DFT results

[GGA-PBEsol] Ca3Pt2Ni7 (space group R-3m), neutral nickel on the platinum site (Ni_Pt), cell size N_atoms = 36: density of states within about 0.4 eV of the Fermi level = 1.079 states/eV per atom, spin polarisation near the Fermi level = -21.92 %, largest spin moment on one atom = 0.466 μB
[BEEF-vdW] TiSi (titanium monosilicide) (space group Cmmm), neutral vacancy on the silicon sublattice (V_Si), cell size N_atoms = 32: density of states within about 0.4 eV of the Fermi level = 0.682 states/eV per atom
[r²SCAN] Sc2ZrN3 (space group P-3m1), zirconium-site molybdenum (Mo_Zr), site fraction 1/4: density of states within about 0.4 eV of the Fermi level = 0.217 states/eV per atom
[HSE] CoPtNi2Al4 (space group I4/mmm), aluminum-site indium (In_Al), site fraction 1/16: density of states within about 0.4 eV of the Fermi level = 0.191 states/eV per atom, spin polarisation near the Fermi level = 16.19 %, net spin moment of the cell = 8.438 μB, largest spin moment on one atom = 1.652 μB